At the DFT (LDA) level, cubic antiperovskite Ca₃OSn ([111] axis strained uniaxially by +0.75%) shows an E_strained − E_unstrained of 0.437 meV per atom and an axial stress under uniaxial loading (tensile positive) of 1.006 GPa.

According to SevenNet-l3i5 (machine-learned potential), BSb₂Ti₂Zr₄ in Amm2 ((100) in-plane biaxial strain of +2%, no out-of-plane cell relaxation) has an E_strained − E_unstrained of 10.84 meV per atom and a mean in-plane stress (negative in compression) of 4.320 GPa.